r2SCAN+rVV10 predicts that the etch step CH3Cl(g) → CH3 (on 1 P) + Cl (on 1 In) (CH3Cl breaking its C-Cl bond) on bare InP(110) surface (1.47 nm² cell) (remark: not checked against measurements) has an adsorption energy of the unreacted molecule (negative = exothermic) of -0.59 eV and a ΔE from the separated reactants to the product of -1.82 eV.
r2SCAN+rVV10 predicts that non-polar orthorhombic (Pbcn) ZrO2 with S on 3.12% of the anion sites (stress-free, Zr32O62S2 cell) (remark: not checked against measurements) has a smallest pseudocubic lattice constant of 5.073 Å, an intermediate pseudo-cubic cell parameter of 5.206 Å and a longest pseudocubic lattice parameter of 5.613 Å.
HSE06 on r2SCAN geometries predicts that an O atom (bonded to 3 In and 1 Zn at 1.93 to 2.30 Å) in a-InZnO (In:Zn = 2:1) (defect-free, quenched sample 8) (remark: such values missed their lab check; a learned potential made the glass) has a ¹⁷O NMR quadrupolar coupling parameter C_Q of -1.69 MHz.
r2SCAN-D4//ωB97X-D3(BJ) gives the gas-phase DEA reaction BH2(NiPr2) + e⁻ → BH(NiPr2)⁻ + H (remark: not checked against measurements) a thermochemical threshold at 0 K of 4.42 eV.